Relaxed structures from a DFT study of the aqueous oxidation of the Ge-H bond of GeH2(GeH3)-H (a cluster model of germanium) by H2O2 with NH3; 3 further explicit waters, its parts already together, one-step oxidation

They can include metastable forms and fragments. Learned potentials proposed many of the starting structures.

The reactants' complex (2 Ge, 17 H, 1 N and 5 O atoms, singlet), relaxed in B3LYP-D4 in a continuum of water:
25
pbc="F F F"
Ge -0.227 -0.824 2.764
Ge -1.994 -0.387 1.149
H -2.059 -1.498 0.084
O 1.794 1.334 -1.85
O 1.976 0.622 -0.609
N 0.979 2.35 1.133
O -0.787 -1.894 -2.689
O -0.769 0.831 -2.491
O 1.178 -1.989 -0.812
H 1.132 -1.026 2.067
H -0.549 -2.096 3.576
H -0.094 0.356 3.748
H -3.361 -0.324 1.865
H -1.773 0.962 0.434
H 0.843 1.137 -2.089
H 1.352 3.293 0.997
H -0.037 2.412 1.029
H 1.593 1.278 0.095
H 1.161 2.097 2.107
H -0.064 -2.013 -2.019
H -0.415 -2.209 -3.526
H -0.838 -0.152 -2.605
H -1.311 1.026 -1.71
H 1.439 -1.04 -0.705
H 0.831 -2.246 0.056

The products' complex (2 Ge, 17 H, 1 N and 5 O atoms, singlet), relaxed in B3LYP-D4 in a continuum of water:
25
pbc="F F F"
Ge 1.891 -1.085 0.192
Ge 0.013 -1.963 -1.092
H -1.409 -0.088 -0.763
O -1.524 -1.073 -0.645
O -1.13 1.581 -0.957
N 0.827 1.389 -2.895
O -0.662 0.421 3.276
O -2.17 -1.412 1.944
O 0.248 2.199 1.4
H 2.207 0.368 -0.211
H 3.143 -1.949 -0.067
H 1.567 -1.123 1.698
H 0.2 -1.809 -2.618
H -0.329 -3.424 -0.742
H -1.214 -0.258 2.808
H 0.815 0.433 -3.26
H 0.76 2.014 -3.701
H -0.418 1.558 -1.665
H 1.754 1.531 -2.487
H -1.973 -1.29 0.974
H 0.085 -0.076 3.644
H -3.121 -1.248 2.035
H -0.658 1.832 -0.13
H -0.055 1.547 2.081
H 1.151 1.921 1.18
